## Li4Au2InAl (P-4m2)
r²SCAN results
resistivity times mean free path along worst axis: 10.9 ×10⁻¹⁶ Ω m²

## Ag₃IF₃ (C2/m)
r²SCAN results
resistivity times mean free path along worst axis: 485 ×10⁻¹⁶ Ω m²